DFT results

strontium magnesium hydride (Sr2MgH6) in P-3m1; DFT-HSE06; calculated smallest direct gap: 4.16 eV; calculated E_g^SOC: 3.72 eV
silver zinc gallium sulfide (AgZn2GaS4) in I-42m; DFT-HSE06; calculated smallest direct gap: 2.72 eV; calculated E_g^SOC: 2.71 eV